DFT results

Formula & Case & Theory & Remark & Vacuum-level shift ΔE$_{vac}$ from the unmodified surface, with the slab-interior potential as reference [eV] \\
\hline
a rearranged form of bare monoclinic HfO2(001), after adsorbing 11.4 HF per nm² & 1.05 nm² cell & r²SCAN+rVV10 & a rebuilt layer, which a real surface needn't reach & -1.06 \\